DFT results

CoPt2 in I4/mmm, (110) surface, 7.6 Å film; PBEsol; theoretical energy gap: 0.0 eV
monoclinic Mo2Re2S5Te3 in Pm; PET-MAD-S 1.6 (machine-learned potential) (remark: doubtful: it includes the strain energy of another functional's geometry); formation energy from the elements: -0.4 eV/atom
rhombohedral Co3NiPd in R3m; MS-B86bl; average DOS within approximately ±0.2 eV of the Fermi level: 0.926 states/eV per atom; DOS spin polarization near E_F: -65.72 %; highest spin moment of any atom: 1.900 μ_B
rhombohedral NiO6PtSr2 in R-3, neutral Sr vacancy, calculated in a cell of 40 atoms; r²SCAN; mean radial displacement of the defect's first coordination shell (positive outward): 0.069 angstrom; maximum change in position of a host atom: 0.184 angstrom
trigonal Pb7Sn2 in P-31m; HSE06; theoretical energy gap: 0.0 eV
triclinic Ag2SeTe2 in P-1; PBEsol; average DOS within approximately ±0.4 eV of the Fermi level: 0.503 states/eV per atom
orthorhombic O2Pb in Pnma, Br replacing O (4-fold site), substituted fraction x = 1/16; PBEsol; substitutional energy: 1.8 eV
triclinic Ga3InPSb3 (010) surface in P1, 6.4 Å thick layer; r²SCAN; surface energy: 0.5 J/m^2
tetragonal Ru3V2Zn in P4/mmm, Cu replacing Ru (next to 6 Ru and 8 V), substituted fraction x = 1/12; r²SCAN; substitutional energy: 0.7 eV
trigonal Br6CdCsSc (11-20) surface in P312, 3.5 Å thick layer; PET-MAD-S 1.6 (machine-learned potential); surface energy: 0.2 J/m^2
tetragonal Ni3PtSi2 in P4mm, Al replacing Si (next to 5 Ni and 4 Pt), substituted fraction x = 1/8; LDA; average DOS within approximately ±0.4 eV of the Fermi level: 0.226 states/eV per atom
trigonal Mo5N8Ta2W in P3m1, vanadium replacing Mo (site 4 of 5), 20% V substitution; MS0; average DOS within approximately ±0.4 eV of the Fermi level: 0.326 states/eV per atom